Computed values

PBE+SOC predicts that In2GaAs3 (I-4m2) (in the unit cell of In2GaSb3) has a theoretical bandgap energy of 0.00 eV.